DFT results

compound; case; functional; remark; EB(Hf 4f7/2) (adsorbate-free surface E_vac = 0, calibrated to one experimental line) [eV]
HfO2(-111) (monoclinic, hydroxylated, 2.3 terminal OH + 2.3 bridging OH + 2.3 H2O per nm²); "surface Hf atom (bonded to 6 O, and to F of the adsorbate; 1.8 Å below the adsorbate-free surface's top heavy atom; one of 2 alike) beside reacted XeF2 (split into Xe (with no bond to the surface) and 2 × F (on Hf)), coverage = 0.76/nm2"; r2SCAN ΔSCF on r2SCAN+rVV10 geometries; "its lab check passed, but had no case like this; its calibration, in a metal, may not carry over; other products may be lower; less sure for a transition metal in a compound"; 21.04